First-principles data

CrFe$_3$O$_6$ (space group R3, rhombohedral)
functional: TPSS
magnetization M: 0.20 Bohr magnetons per atom

ReMoS$_2$Se$_2$ (space group P$\bar{6}$m2, hexagonal)
functional: DFT-LDA
magnetization M: 0.00 Bohr magnetons per atom

ThCr2Si2-type PrCo₂Si₂ (space group I4/mmm, No. 139), +1.6% biaxial strain in the (001) plane, other dimensions held
functional: DFT (PBE)
remark: doubtful: the cells may be in different spin or electronic states, so their differences needn't come from the stated change
magnetization M: 0.51 Bohr magnetons per atom

ordered MnS$_{0.5}$Se$_{0.5}$ (space group P$\bar{6}$m2, hexagonal), +2% strain along [1$\bar{1}$00], no Poisson relaxation
functional: DFT (PBE)
magnetization M: 0.00 Bohr magnetons per atom